monoclinic Ir₂PdNiSi₃Ge in #6 by GGA-PBEsol => average bond length from Si to its 8 closest atoms 2.536 Å, average bond length from Ge to its 8 closest atoms 2.560 Å
monoclinic Pt₄SiGe₃ in #6 by GGA-PBEsol => average bond length from Si to its 8 closest atoms 2.640 Å, average bond length from Ge to its 8 closest atoms 2.681 Å
CoNi4Al3Si2 in Amm2 by GGA-PBEsol => average bond length from Si to its 8 closest atoms 2.415 Å